Simulation summary

compound; symmetry; theory; net magnetic moment μ [μB per atom]
KNpSn2Cl8 (potassium neptunium tin chloride); P-1; r²SCAN+rVV10; 0.33
Fe5IrPt4 intermetallic; Pmmm; r²SCAN; 0.00
La2CoIrN (lanthanum cobalt iridium nitride); P4/mmm; r²SCAN; 0.00
Na3InPa2Te6 (sodium indium protactinium telluride); C2/m; r²SCAN+rVV10; 0.00
RhV3Te8 (rhodium vanadium telluride); C2/m; r²SCAN+rVV10; 0.00
Ce5Zr2O12 (cerium zirconium oxide); C2/m; r²SCAN+U; 0.21
HfTi2ZnN; P4/mmm; r²SCAN; 0.18
Sc3Zr4Ti intermetallic; Pmm2; r²SCAN; 0.00
Rb3PbCr2Br9; Cm; r²SCAN+U+rVV10; 0.53
RbAgTcF6; P-31c; r²SCAN; 0.33
Pd3Au intermetallic; Pmmn; r²SCAN; 0.20
Rb3Pu2HfS6 (rubidium plutonium hafnium sulfide); C2/m; r²SCAN+rVV10; 0.92
Y2Co3Ge (yttrium cobalt germanide); P63/mmc; r²SCAN; 0.59
Y4IrAl3 intermetallic; Pmm2; r²SCAN; 0.06
VWO4 (vanadium tungsten oxide); Pna21; r²SCAN+U; 0.50
KLiMn(CO3)(PO4); P21; r²SCAN+U; 0.00